CoIn2NiSn2 (R3m) / MACE-MPA-0 (machine-learned potential) / volume: 19.9 Å³ per atom
stannic selenide (R-3m) / rev-vdW-DF2 / elastic constant C44: 6.08 GPa / Poisson's ratio (Hill average): 0.269
Ag2GeS2Te (Cmc2_1) / HSE06 / volume: 25.5 Å³ per atom
tin(II) oxide (Cmce) / HSE06+D3 / lattice constant a: 4.497 Å / lattice constant b: 5.263 Å / lattice constant c: 12.12 Å / density: 6.239 g/cm³ / mean distance to the nearest neighbour: 2.132 Å / shortest distance from Sn to its first shell of neighbours: 2.132 Å; vs experimental value: SnO (cubic or tetragonal): density = 6.446 g/cm³